Within DFT (r2SCAN), Hf2RuB2 (P4/mbm, No. 127) is found to have a bulk modulus of 229 GPa. Ba2CeNiO5 (Cmc21, No. 36) was studied in r²SCAN+U, where its mean atoms-in-molecules (AIM) charge on Ba equals 1.55 e, its mean atoms-in-molecules (AIM) charge on Ce equals 2.27 e, its mean atoms-in-molecules (AIM) charge on Ni equals 1.19 e and its mean atoms-in-molecules (AIM) charge on O equals -1.31 e. KLuGeSe3 (P21/m) was studied in r²SCAN+rVV10, where its mean atoms-in-molecules (AIM) charge on K equals 0.82 e, its mean atoms-in-molecules (AIM) charge on Lu equals 1.91 e, its mean atoms-in-molecules (AIM) charge on Ge equals 0.56 e and its mean atoms-in-molecules (AIM) charge on Se equals -1.10 e. Within DFT (r2SCAN), Yb2SnNbO6 (C2/m) is found to have a site-resolved magnetic moment (Yb) of 0.51 μB. Yb2Te4SO14 (P-1, No. 2) was studied in DFT (r2SCAN), where its E_form equals -1.8 eV/atom. V4CP2N (P-3m1, No. 164) was studied in DFT (r2SCAN), where its n(V 3d) per atom summed over filled states equals 3.8, its normalized first moment of the occupied V 3d projected density of states about E_F equals -3.15 eV, its n(C 2p) per atom summed over filled states equals 3.3, its normalized first moment of the occupied C 2p projected density of states about E_F equals -4.71 eV, its n(P 3p) per atom summed over filled states equals 3.6 and its normalized first moment of the occupied P 3p projected density of states about E_F equals -4.53 eV. Ta3Nb4Ru (P4/mmm, No. 123) was studied in DFT (r2SCAN), where its n(Ta 5d) per atom summed over filled states equals 3.9, its normalized first moment of the occupied Ta 5d projected density of states about E_F equals -1.75 eV, its n(Nb 4d) per atom summed over filled states equals 4.2, its normalized first moment of the occupied Nb 4d projected density of states about E_F equals -2.04 eV, its n(Ru 4d) per atom summed over filled states equals 7.3 and its normalized first moment of the occupied Ru 4d projected density of states about E_F equals -2.97 eV. SrZnOS (strontium zinc oxysulfide) (P63mc, No. 186) was studied in DFT (r2SCAN), where its ab-plane effective electron mass equals 0.23 mₑ and its m_e*[001] equals 0.51 mₑ.